When interstitial F at the coincidence interface of tetragonal MoSi2(110) with O-terminated α-quartz SiO2(0001) (energetically preferred site, 1.59 nm² of interface per solute atom, 9:7 surface cells matched at 19°, mismatch strain of 4.4% and 4% taken up by SiO₂) is calculated with r2SCAN (remark: an idealized interface, with no sites tried inside the SiO2; the partner has distorted), the nearest Si neighbor distance of the F solute is 1.64 Å, the net Bader charge of the F solute is -0.91 e and the volume of the Voronoi polyhedron around the F solute is 16.4 Å^3.